## MoNb2C [Cmcm, no. 63]
SG4 results
density of states within about 0.2 eV of the Fermi level: 0.681 states/eV per atom

## W3VS8 [P-6m2, no. 187]
LDA results
remark: doubtful
formation energy: -1.13 eV/atom

## SrPtGe [P213]
HSE results
remark: doubtful: it includes the strain energy of another functional's geometry
formation energy: -0.98 eV/atom

## Ti2CGe MAX phase [P63/mmc]
r²SCAN results
density of states within about 0.2 eV of the Fermi level: 0.386 states/eV per atom

## CsUZrTe5 [Pmma, no. 51], +1.5% shear deformation between [001] and [010]
HISS results
remark: doubtful
net magnetic moment: 0.30 μB/atom

## InAlAsSb [Pmc21]
r²SCAN results
formation energy: -0.33 eV/atom

## Ba2Ga2O5 [Ima2, no. 46], at the lattice parameters of Ba2In2O5
HSE results
reflectance at 589 nm: 14.81 %
refractive index at 589 nm: 2.247
extinction coefficient at 589 nm: 0.090
refractive index at 193 nm: 2.170
extinction coefficient at 193 nm: 0.706

## Sc2Se2Te [Immm], -1% biaxial strain in the (001) plane
HSE results
longest distance from Te to its first shell of neighbours: 2.897 Å
strain normal to the (001) plane: 0.788 %